Simulation summary

HSE06 run on tetragonal sodium dysprosium oxide (NaDyO₂) (I4₁/amd) (remark: 4f levels left out) finished: calculated least direct gap = 5.74 eV
HSE06 run on K3LiCe3S8 (R-3m) finished: calculated least direct gap = 1.98 eV, calculated band gap with spin-orbit coupling = 1.80 eV, calculated least direct gap with spin-orbit coupling = 1.85 eV
r2SCAN+rVV10 run on OsC3O3Cl2 (C2/m) finished: calculated least direct gap = 3.12 eV, calculated band gap with spin-orbit coupling = 3.05 eV
GW (G0W0 from r2SCAN) run on rhombohedral ordered CdTe₀.₈S₀.₂ (R3m) finished: calculated least direct gap = 1.37 eV, quasiparticle weight at valence top = 0.77, quasiparticle weight at conduction bottom = 0.78, calculated band gap with spin-orbit coupling = 1.11 eV, calculated least direct gap with spin-orbit coupling = 1.11 eV